Computed values

When Co3Pt2Cu7 (P2/m) is calculated with DFT (PBEsol), the formation energy is 0.02 eV atom⁻¹.
When NiZn₂Al₆ (P6̄2m, No. 189) is calculated with HSE06 hybrid DFT, the calculated bandgap is 0.00 eV.
We ran r2SCAN+D3(BJ) on a 2D form of SnTiNb₂S₈ (C2, No. 5) (1L) and found that its cleavage energy Ecl is 0.39 J/m².
We ran r2SCAN meta-GGA on TaNb₅Mo₆ (Immm, No. 71) and found that its formation energy is -0.14 eV atom⁻¹.